compound; symmetry; functional; theoretical density [g cm⁻³]; cohesive energy Ec [eV atom⁻¹]; electronic density of states at the Fermi level N(EF) [per eV per atom]
PtTa2; P4/nmm, tetragonal; r2SCAN; 17.98; 7.67; 0.78